formula, symmetry, system, theory, remark, surface energy γ [J m-2]
intermetallic Y2Pt (001), Pnma, 8.7 Å thick layer, r2SCAN+D3(BJ)-ATM, doubtful: it includes the strain energy of another functional's geometry, 1.17
YRuRhSn, F-43m, "(110) surface, 9.2 Å film", DFT-PBEsol, -, 1.53
ordered PbSn2S1.5Se1.5 (10-10), P-3m1, 10.8 Å thick layer, MACE-MPA-0 (machine-learned potential), -, 0.22
palladium platinum germanide (Pd2PtGe2), Cmc2_1, "(100)-oriented surface, 7.6 Å thick layer", hybrid DFT (HSE06), doubtful: it includes the strain energy of another functional's geometry, 1.20
intermetallic Fe3Al (100), I4/mmm, 8.0 Å thick layer, SevenNet-0 (machine-learned potential), -, 1.83
intermetallic Mg5Zr4 (100), I4/mmm, 9.8 Å thick layer, hybrid DFT (HSE06), doubtful: it includes the strain energy of another functional's geometry, 1.11
titanium platinum nickel germanide (Ti3Pt2NiGe3), P3m1, "(11-20)-oriented surface, 6.2 Å thick layer", DFT (r2SCAN), -, 2.17
Zr2N2O (100), C2/m, 15.6 Å thick layer, SevenNet-0 (machine-learned potential), -, 1.20
La2Fe2O3S2, I4/mmm, "(100) surface, 3.9 Å film", hybrid DFT (HSE06), doubtful: it includes the strain energy of another functional's geometry, 0.74
tantalum ruthenium nickel silicide (Ta2RuNiSi2), R3m, "(11-20)-oriented surface, 8.1 Å thick layer", r2SCAN+rVV10, -, 2.84
GaAl2N3, I-4m2, "(100) surface, 9.4 Å film", r2SCAN+D3(BJ), -, 2.62
intermetallic MoAl4 (100), I4/m, 13.1 Å thick layer, TM, doubtful: it includes the strain energy of another functional's geometry, 2.20
CsIBr2 (11-20), R-3m, 6.4 Å thick layer, MACE-MPA-0 (machine-learned potential), -, 0.06
Cs2UO4, I4/mmm, "(100) surface, 8.7 Å film", HSEsol, doubtful: it includes the strain energy of another functional's geometry, 0.50
SrZnOTe (100), Cmc2_1, 6.4 Å thick layer, r2SCAN+rVV10, doubtful: it includes the strain energy of another functional's geometry, 0.58
intermetallic SrPdIn (001), Pnma, 8.5 Å thick layer, vdW-DF-cx, doubtful: it includes the strain energy of another functional's geometry, 1.13
intermetallic La2PdGa10 (101), I4/mmm, 12.9 Å thick layer, DFT-PBEsol, -, 0.96
Pb4SnSe2Te3, Imm2, "(010) surface, 6.3 Å film", r2SCAN+rVV10, doubtful: it includes the strain energy of another functional's geometry, 0.25
intermetallic TaAu5 (110), P4/mmm, 4.1 Å thick layer, hybrid DFT (HSE06), doubtful: it includes the strain energy of another functional's geometry, 1.32
intermetallic Ti2CoIn (100), C2/m, 12.3 Å thick layer, WC, doubtful: it includes the strain energy of another functional's geometry, 1.93
Fe3B2, P4/mbm, "(101) surface, 7.5 Å film", PET-OMat-S (machine-learned potential), -, 2.79
calcium tungsten oxide (CaWO4), I4_1/amd, "(100)-oriented surface, 11.0 Å thick layer", DFT (LDA), doubtful: it includes the strain energy of another functional's geometry, 0.47
Mg2AuAg, Fm-3m, "(110) surface, 6.9 Å film", SevenNet-l3i5 (machine-learned potential), -, 0.65
intermetallic VAu (010), P2_1/m, 8.2 Å thick layer, hybrid DFT (HSE06), doubtful: it includes the strain energy of another functional's geometry, 1.21
Al3AsSb2 (100), I-4m2, 10.6 Å thick layer, hybrid DFT (HSE06), -, 0.66
Ti3InS6, R-3, "(11-20) surface, 5.8 Å film", DFT (r2SCAN), -, 0.38
tantalum iridium oxide (TaIrO4), C2/m, "(100)-oriented surface, 11.9 Å thick layer", hybrid DFT (HSE06), -, 1.57
ordered In0.2Ga0.2Al0.6Sb (11-20), R3m, 8.8 Å thick layer, SCAN+rVV10, doubtful: it includes the strain energy of another functional's geometry, 0.66
YRhPO, P4/nmm, "(101) surface, 10.5 Å film", DFT (r2SCAN), -, 1.10
GeSiC (110), I4_1md, 3.6 Å thick layer, rev-vdW-DF2, doubtful: it includes the strain energy of another functional's geometry, 1.40
Sc4Pd2NiZn, R-3m, "(11-20) surface, 4.6 Å film", optPBE-vdW, doubtful: it includes the strain energy of another functional's geometry, 1.26
intermetallic Pt6Cu5Al (010), Cmmm, 5.9 Å thick layer, DFT (LDA), doubtful: it includes the strain energy of another functional's geometry, 2.51